Calculations on a neutral Se antisite on the Ga site in a sheet of gallium selenide (36-atom simulation cell) with r²SCAN yield a net spin moment of the cell of 1 μB and a largest spin moment on one atom of 0.273 μB.